Compound	Symmetry	System	Theory	Remark	Result
the reaction Si2H6* → SiH3SiH2* + H* on Si-terminated tetragonal WSi2(112) precovered with 4.8 CH3 per nm²	-	1.24 nm² cell	r2SCAN+rVV10//rev-vdW-DF2	the same calculation in rev-vdW-DF2 missed its lab check on clean surfaces' barriers	activation energy from the adsorbed reactant 0.72 eV; transition-state level on the energy profile, with the gas-phase reactant as zero 0.46 eV; change in transition-state energy from the clean surface, with both energies relative to the gas 0.54 eV
bare Au(111)	-	ordered monolayer of the alkyne C8H6 (R-C≡CH → RCC* + ½ H2, R = phenyl)	r2SCAN+rVV10 on rev-vdW-DF2 geometries	this kind of calculation missed its lab check; without the herringbone reconstruction	coverage Γ of lowest E per molecule (tested at 3.43, 3.92 and 4.58) 4.58 molecules/nm²
amorphous In-Ga-Zn oxide (In:Ga:Zn = 1:1:2)	-	O atom (neighbours Ga at 1.82 Å (which has 4 O), Zn at 1.93 Å (5 O), In at 2.21 Å (6 O)), defect-free, quenched sample 6, 1 eV broadening, energy scale calibrated to ZnO's measured peak	LAK with a full core hole on r2SCAN geometries	such values missed their lab check; a learned potential made the glass	O K-edge absorption threshold (taken at a cross-section of 0.25 Mb) 531.78 eV; center of gravity of the O K-edge absorption from 528 to 548 eV 538.25 eV; X-ray absorption peak energy Ep (O K edge, 1st of 2 peaks) 533.7 eV; O K-edge photoabsorption peak location (no. 2 of 2) 536.7 eV
unmodified ZrO2(001) in the monoclinic phase	-	ordered monolayer of the amine C12H27N (R-NH2 → RNH2*, R = dodecyl), 2.48 × 10¹⁴ molecules/cm², 2 per cell	rev-vdW-DF2	not checked against measurements; the surface may rebuild to a lower form; includes a rearrangement of the surface	monolayer formation energy per molecule from the uncoated substrate and the vapor (negative values favorable) -2.41 eV; area-normalized reaction energy with respect to the uncoated substrate and the vapor (negative values favorable) -6.0 eV/nm²
C2* on Al/Cu-terminated η2-CuAl(001), Miller indices in the b < c < a setting	-	-	optB88-vdW//rev-vdW-DF2	the same calculation in rev-vdW-DF2 missed its lab check	formation energy (reference species: CH4(g), H2(g)) 3.93 eV
step in which adsorbed MoI4 and adsorbed SiCl3 react to give adsorbed MoI3 and adsorbed SiCl3I on Si-terminated Mo5Si3(110)	-	-	harmonic transition-state theory on r2SCAN+rVV10//rev-vdW-DF2	the same calculation in rev-vdW-DF2 missed its lab check on barriers; only an estimate, as no saddle converged	log10 of the site-normalized forward rate constant in s⁻¹ at unit coverages, 200 °C -16.3; log10 of the site-normalized forward rate constant in s⁻¹ at unit coverages, 300 °C -10.9; log10 of the site-normalized forward rate constant in s⁻¹ at unit coverages, 400 °C -7.1; log10 of the site-normalized backward rate constant in s⁻¹ at unit coverages, 300 °C -16.5
MgO	Fm-3m	F on O's site next to Sc on Mg's site, in its lowest form at each charge	DD-r2SCAN	the spin is unsure; not checked against measurements	(0/+) level relative to the valence band maximum 7.74 eV; dε(+1/0)/dP, referenced to the VBM 30 meV/GPa; linear pressure coefficient of E_CBM − ε(+1/0) 35 meV/GPa
α-Al2O3	R-3c	Mg on Al's site next to N on O's site, charge 0, spin 1, about C1 symmetry, nucleus: N with 3 Al at 1.91 to 2.25 Å and 1 Mg at 2.30 Å, part of the defect and with the most spin	r2SCAN on HSE06 geometries	in a test radical the isotropic part was over 25% off the all-electron value	¹⁴N Fermi contact hyperfine constant 37.5 MHz; nitrogen-14 anisotropic hyperfine parameter (A∥ − a)/2 -19.6 MHz
pristine (001) facet of anatase TiO2	-	etch step CH3Cl(g) → CH3 (on 1 O) + Cl (on 1 Ti), with the surface's Ti-O parted (CH3Cl breaking its C-Cl bond), simulation cell with a 1.28 nm² cross-section parallel to the surface	transition-state theory on ωB97M-V//r2SCAN+rVV10	not checked against measurements; the surface is metastable, as it has a lower form	common logarithm of the reaction frequency per free site in s⁻¹ at 25 °C, gas supplied at 1 Torr -6.0; common logarithm of the reaction frequency per free site in s⁻¹ at 250 °C, gas supplied at 1 Torr -2.8; common logarithm of the reaction frequency per free site in s⁻¹ at 600 °C, gas supplied at 1 Torr -0.8; log10 of the rate constant (s⁻¹) from the adsorbed state at 25 °C -4.4; log10 of the rate constant (s⁻¹) from the adsorbed state at 250 °C 2.7; log10 of the rate constant (s⁻¹) from the adsorbed state at 600 °C 6.5
slab model of the tetragonal Hf0.5Zr0.5O2 (101) surface (P42/nmc, free-standing, 5 cation layers)	-	indices defined for lattice constants 3.6, 3.6, 5.2 Å, hafnium and zirconium occupying alternate planes, double-sided adsorption with 1 H2O per side in a 45 Å² cell	r2SCAN+rVV10	not checked against measurements; the bare film is only metastable; sensitive to the arrangement of H	ΔIP vs. bare film (bulk VBM reference, mean of both surfaces) -0.41 eV
a single Zn adatom at a close-packed step of Ta(110)	-	-	RPBE	-	step attachment energy at the ascending step edge, relative to the terrace (negative if bound to the step) -0.338 eV
non-crystalline In–Ga–Zn oxide with [In]:[Ga]:[Zn] = 4:1:1	-	O atom (bonded to 4 In; 3.78 Å from the defect) at interstitial H (charge -1; as H on metal; nearest metals Zn at 1.7 Å, In at 1.9 Å, In at 3.1 Å, Zn at 3.2 Å and In at 3.2 Å)	r²SCAN	not checked against measurements; a learned potential made the glass; usually not the lowest form at this charge; without the cell's charged background, about 0.2 eV higher per unit of positive charge; with the core hole its sign may differ	ΔEB(O 1s, initial state) with respect to the pristine-film O average -0.04 eV; O 1s BE shift (initial state only, same atom, defective minus pristine) 0.08 eV
zinc-blende GaAs	F-43m	Si on Ga's site next to a vacancy of As, charge +1, spin 1/2, about Cs symmetry, nucleus: Ga with 4 As at 2.44 to 2.49 Å, 4.04 Å from the atom with the most spin	r2SCAN on HSE06 geometries	this charge is never the stable one; the isotropic part lacks core polarization; in a test radical the isotropic part was over 25% off the all-electron value	Fermi contact term for ⁶⁹Ga 65.7 MHz; ⁶⁹Ga anisotropic hyperfine parameter b (A∥ = a + 2b) 8.05 MHz
zincblende Ge0.5Si0.5	-	Cd_Si, modeled as ordered, charge state q = -2, no phonon scattering by electrons or holes	r2SCAN + T-matrix and Boltzmann transport	this method missed its lab check on dopants that give free carriers; the real, disordered material conducts heat much less well	defect density threshold for 10% suppression of κph at room temperature 8.7e+17 per cm³; defect density threshold for 50% suppression of κph at room temperature 2.7e+19 per cm³
non-crystalline AlN	-	reaction Al-N + H2S → Al-SH + H-N of one molecule with one Al-N bond, at one 1.81 Å bond picked for a low transition state and for a low product, with the attacked Al bonded to 4 N, and the leaving N to 4 Al at angles of 86°, 109° and 126° to the bond	transition-state theory on r2SCAN+rVV10	not checked against measurements; a learned potential made the glass; other bonds change too; may be several orders of magnitude too high; the search is unsure in glasses with a metal; the attacked bond doesn't fully break; no tunnelling or back reaction	log10(k/s⁻¹) at 25 °C, with the molecule already next to the bond 4.1; log10 of the reaction rate per bond in s⁻¹ at 25 °C, in equilibrium with the gas at 1 bar -28.4
free monolayer of h-BN	-	one impact of a neutral 50 eV Ar atom, incident at 75° from the normal, on a line that passes 1.75 Å from N at the top and 1.78 Å from B at the top, slab at 0 K, at the moment of the greatest force on the projectile	PBEsol on r2SCAN geometries	not checked against measurements; one trajectory, not a mean	P.E. w.r.t. the resting slab and a non-interacting projectile 2.67 eV